[OFR2] Ti2TaNi (P4/mmm): heat of formation = -0.18 eV per atom
[SevenNet-0 (machine-learned potential)] In2B2AsBi3 (C2) (remark: doubtful: it relaxed to a cell whose proportions differ from the given one's by over 8%): heat of formation = 0.39 eV per atom